Within ωB97M-V/C-PCM//B3LYP-D4, neutral aqueous hydrolysis of In(OH)₂(H₂O)–PH₂ (a cluster mimicking InP) at the In–P bond (no additional explicit waters, 1 M etchant, hydrolysis path) (remark: this method missed its lab check; includes the metal's uptake of water; the metal may hold too few waters) is found to have a ΔG(TS1) relative to reactants at infinite separation, 2 H transfers, 25 °C of 104.9 kJ mol⁻¹, a relative Gibbs free energy of the intermediate at 25 °C (bond not yet cleaved, nothing new on the metal centre apart from water, separated reactants = 0) of 37.6 kJ mol⁻¹ and a ΔG of TS2 vs. separated reactants (In–P cleavage, 25 °C) of 51.5 kJ mol⁻¹. Within harmonic transition-state theory on optB88-vdW//rev-vdW-DF2, the reaction CH3CH2I* → CH2CH2I* + H* on Rh(111) precovered with 1.3 hfac per nm² (1.57 nm² cell, hfac: hexafluoroacetylacetonate) (remark: the same calculation in rev-vdW-DF2 missed its lab check on clean surfaces' barriers; an adsorbed state may be short-lived; further bonds break past the saddle) is found to have a log10 of the reverse rate coefficient in s⁻¹ per surface site at 300 °C, for unit coverages of the reacting species of 8.3. Within r2SCAN meta-GGA, the As-O pair (AsSi–OC) in 4H-CSi (4H polytype, charge +1, Cs symmetry, atom: the defect's O, with 3 Si as neighbours) is found to have an on-site IFC along the stiffest principal axis (rest of the lattice fixed) of 17.4 eV/Å², a second-largest eigenvalue of the single-atom Hessian (all other atoms frozen) of 16.1 eV/Å² and an on-site IFC (softest axis, other atoms fixed) of 11.9 eV/Å². Cl transfer to the surface (Al(CH₃)₂Cl* → Al(CH₃)₂* + Cl*) on the Al-terminated Al₃Ta(110) slab with a preadsorbed F layer of 15.1 atoms nm⁻² (surface cell area 1.4 nm²) was studied in rev-vdW-DF2 (remark: this method missed its lab check on clean surfaces' barriers; the layer has a lower arrangement that the search missed; the surface itself rearranges; counts from the reactant's rearranged layer; the search may have missed a lower arrangement of the layer; may include a further rebuilding of the surface; any barrier to entering the layer is left out), where its ETS relative to the gas-phase reactant equals -1.77 eV. Within DD-RSH-CAM, the Pt interstitial (Ptᵢ) in Al₇N₈Sc (Cm, no. 8) (alloy with ordered site occupancies) (remark: a lower state may be missing; not converged with the cell's size; spin-orbit coupling matters here, and is left out; less sure for a partly filled d or f shell; this method missed its lab check) is found to have a (+/0) donor level above the valence band of 1.89 eV, a (+/0) donor level below the conduction band of 4.11 eV, a (0/2-) transition level above the valence band of 5.64 eV and a (0/2-) transition level below the conduction band of 0.37 eV. The band of the bend of OH bonded to two La and Mo (the lower in wavenumber of 2 such; one mode per cell) at the reacting site after the step O-H* + MoO2Cl2 → O-MoO2Cl* + HCl on hydroxylated hexagonal La₂O₃(0001) surface with 10.0 OH/nm² (cell area 1.2 nm²) was studied in rev-vdW-DF2 (remark: not checked against measurements; one of several forms of this termination; the product may have lower forms), where its per-cell infrared absorption intensity for light polarized normal to the surface equals 0.0 km/mol. Within PBEsol ΔSCF on r²SCAN+rVV10 geometries, an Al atom (bonded to 2 C and Cl, and to O of the surface) of intact adsorbed AlMe2Cl on AlN(10-10) with coadsorbed OH and H, one on each first-layer Al and N atom, respectively (coverage = 1.08/nm2) (remark: its lab check passed, but had no case like this; the surface is metastable, as it has a lower form) is found to have an Al 2p3/2 core-level shift with respect to the substrate line of -0.35 eV. Within DD-PBE0 on HSE06 geometries, W substituting for Zr (WZr) in monoclinic O₂Zr (P2₁/c, no. 14) (charge +1, spin 1/2, about C1 symmetry, nucleus: Zr with 7 O at 2.05 to 2.27 Å, 3.44 Å from the atom with the most spin) (remark: hardly checked against measurements for such a metal; the isotropic part is numerically unsure by about 3 MHz; the isotropic part lacks core polarization) is found to have a ⁹¹Zr isotropic hyperfine coupling constant of -17.1 MHz. Within PBEsol on r²SCAN geometries, substitutional Si on the Ta site in amorphous Ta₃₉Al₁₄N₄₇ (average over sites) (remark: not checked against measurements; a learned potential made the glass; some hops don't start from their lowest state; only 2 sites gave a value; sites were chosen for an easy hop of the host's atom) is found to have an E_bind to an adjacent Ta vacancy (> 0 for attraction) of 0.17 eV and an excess activation energy of vacancy-mediated hopping over Ta's own (hop barrier difference less vacancy binding) of -0.61 eV. Within LAK on r²SCAN geometries, an O atom (bonded to 2 In and 2 Ga; 2.85 Å from the defect) at an O vacancy (charge +2; the missing O was bonded to 3 In and 1 Ga; nearest metals In at 2.4 Å, In at 2.4 Å, Ga at 2.5 Å, In at 2.6 Å and Ga at 3.1 Å) in amorphous ternary oxide containing indium and gallium in a mole ratio of 1 to 1 (remark: such values missed their lab check; a learned potential made the glass; includes a lasting rearrangement of the glass) is found to have a ¹⁷O quadrupolar coupling constant C_Q of 1.78 MHz. Within DD-PBE0 on HSE06 geometries, Ni on Hf's site in HfSiO4 (I41/amd) (charge 0, spin 1, about C1 symmetry, nucleus: Ni with 6 O at 2.02 to 2.21 Å, part of the defect and with the most spin) (remark: not checked against measurements) is found to have a ⁶¹Ni quadrupole coupling constant of 8.69 MHz. Within PBEsol on HSE06 geometries, Si on N's site next to Ti on Si's site in β-Si3N4 (P63/m) (charge +2, spin 3/2, on the N site with 3 Si at a mean 1.74 Å, about Cs symmetry, nucleus: Si with 3 N at 1.73 to 1.76 Å, 2.56 Å from the atom with the most spin, mean of 2 alike) (remark: the ground state is unsure) is found to have a Voronoi atomic spin population ρ of 0.170 electrons.